Computed values

[DFT (PBEsol)] silver sulfide in Cmcm, (100) slab, thickness t = 9.3 Å: CBM depth below vacuum = 4.19 eV; vs experiment: Ag2S (P21/c): electron affinity = 3.66 eV
[r2SCAN+rVV10] HfSSe in P3m1, isolated sheet, N = 3 layers (remark: doubtful): CBM depth below vacuum = 5.13 eV
[HSE06@PBE] InAlPAs in P3m1, (11-20) surface, 4.1 Å film: CBM depth below vacuum = 3.43 eV
[HSE06@PBE] LaNbO4 in I41/a, (001) surface, 5.7 Å film: CBM depth below vacuum = 1.69 eV
[DFT (PBEsol)] ordered PbS₀.₇₅Se₀.₂₅ in R3̄m, (101̄0) slab, thickness t = 3.6 Å: CBM depth below vacuum = 3.74 eV
[rSCAN] zinc-blende mercury selenide, (110) slab, thickness t = 4.3 Å: CBM depth below vacuum = 4.23 eV
[SCAN] In₃Se₂S, isolated sheet (remark: doubtful): CBM depth below vacuum = 4.33 eV
[DFT (r2SCAN)] silver cobalt oxide in R3̄m, (112̄0) slab, thickness t = 7.1 Å: CBM depth below vacuum = 4.47 eV
[optB88-vdW] InGa₂As₃ in P3m1, (112̄0) slab, thickness t = 6.2 Å: CBM depth below vacuum = 4.66 eV
[WC] GeCrTe3 in R-3, sheet, 1 layer: CBM depth below vacuum = 4.43 eV
[HSE06@PBE] aluminum antimonide, slab model of the (110) surface, about 9 Å thick, with arsenic in place of the outermost antimony: CBM depth below vacuum = 3.89 eV
[DFT (r2SCAN)] MoSeTe, isolated sheet (remark: doubtful): CBM depth below vacuum = 3.61 eV